First-principles data

Compound, Functional, Remark, Result
amorphous SbTeSe (atomic ratio Sb:Te:Se = 42:23:35), r²SCAN+rVV10, a learned potential made the glass, mean Born charge (Sb) 3.21 e; mean Born charge (Se) -2.52 e; mean Born charge (Te) -1.98 e
"amorphous Al–K–Si–Sr–O (23.4 at.% Al, 10.8 at.% K, 6.9 at.% Si, 2.2 at.% Sr and 56.6 at.% O)", r²SCAN+rVV10, a learned potential made the glass, mean Born charge (Al) 2.47 e; mean Born charge (K) 1.17 e; mean Born charge (O) -1.70 e; mean Born charge (Si) 2.98 e; mean Born charge (Sr) 2.35 e
"amorphous Si–Zr–Zn–Te–O (7.5 at.% Si, 6.1 at.% Zr, 2 at.% Zn, 18.4 at.% Te and 66 at.% O)", r²SCAN+rVV10, a learned potential made the glass, mean Born charge (O) -2.05 e; mean Born charge (Si) 3.68 e; mean Born charge (Te) 3.97 e; mean Born charge (Zn) 2.20 e; mean Born charge (Zr) 5.05 e
amorphous Al75Ti25 oxide, r²SCAN+rVV10, a learned potential made the glass, mean Born charge (Al) 2.96 e; mean Born charge (O) -2.03 e; mean Born charge (Ti) 4.36 e
"amorphous Ga–In–Sn–O (13.6 at.% Ga, 12.4 at.% In, 11.7 at.% Sn and 62.3 at.% O)", r²SCAN+rVV10, a learned potential made the glass, mean Born charge (Ga) 3.01 e; mean Born charge (In) 3.32 e; mean Born charge (O) -2.07 e; mean Born charge (Sn) 4.00 e
"amorphous Ta–Nb–O (26.3 at.% Ta, 2.3 at.% Nb and 71.4 at.% O)", r²SCAN+rVV10, a learned potential made the glass, mean Born charge (Nb) 5.97 e; mean Born charge (O) -2.49 e; mean Born charge (Ta) 6.22 e
"amorphous Ti–Hf–Zr–Nb–O (12.8 at.% Ti, 10.1 at.% Hf, 6.2 at.% Zr, 3.6 at.% Nb and 67.3 at.% O)", r²SCAN+rVV10, a learned potential made the glass, mean Born charge (Hf) 5.28 e; mean Born charge (Nb) 6.05 e; mean Born charge (O) -2.54 e; mean Born charge (Ti) 4.94 e; mean Born charge (Zr) 5.31 e
"amorphous Si–Ca–O (23.1 at.% Si, 15.4 at.% Ca and 61.5 at.% O)", r²SCAN+rVV10, a learned potential made the glass, mean Born charge (Ca) 2.36 e; mean Born charge (O) -1.75 e; mean Born charge (Si) 3.10 e
"amorphous Sn–Zn–W–O (16.4 at.% Sn, 14.5 at.% Zn, 5.5 at.% W and 63.6 at.% O)", r²SCAN+rVV10, a learned potential made the glass, mean Born charge (O) -2.06 e; mean Born charge (Sn) 4.14 e; mean Born charge (W) 5.50 e; mean Born charge (Zn) 2.29 e
"amorphous Al–B–P–O (19.8 at.% Al, 13.3 at.% B, 4.9 at.% P and 62 at.% O)", r²SCAN+rVV10, a learned potential made the glass, mean Born charge (Al) 2.77 e; mean Born charge (B) 2.18 e; mean Born charge (O) -1.62 e; mean Born charge (P) 3.48 e
amorphous Si63La37 oxynitride with 30% N, r²SCAN+rVV10, a learned potential made the glass, mean Born charge (La) 4.04 e; mean Born charge (N) -2.43 e; mean Born charge (O) -2.11 e; mean Born charge (Si) 3.17 e
"amorphous Hf–Pb–Si–O (23.6 at.% Hf, 9.1 at.% Pb, 3.6 at.% Si and 63.6 at.% O)", r²SCAN+rVV10, a learned potential made the glass, mean Born charge (Hf) 4.92 e; mean Born charge (O) -2.45 e; mean Born charge (Pb) 3.02 e; mean Born charge (Si) 3.55 e
amorphous Ta59Bi41 oxide, r²SCAN+rVV10, a learned potential made the glass, mean Born charge (Bi) 4.41 e; mean Born charge (O) -2.58 e; mean Born charge (Ta) 6.09 e
"amorphous Zn–Ge–W–O (23.1 at.% Zn, 7.7 at.% Ge, 7.7 at.% W and 61.5 at.% O)", r²SCAN+rVV10, a learned potential made the glass, mean Born charge (Ge) 3.44 e; mean Born charge (O) -1.93 e; mean Born charge (W) 5.13 e; mean Born charge (Zn) 2.27 e
amorphous SiTeS (atomic ratio Si:Te:S = 29:39:32), r²SCAN+rVV10, a learned potential made the glass, mean Born charge (S) -1.48 e; mean Born charge (Si) 2.20 e; mean Born charge (Te) -0.43 e
amorphous Si66Y23P11 oxide, r²SCAN+rVV10, a learned potential made the glass, mean Born charge (O) -1.73 e; mean Born charge (P) 3.55 e; mean Born charge (Si) 3.26 e; mean Born charge (Y) 3.56 e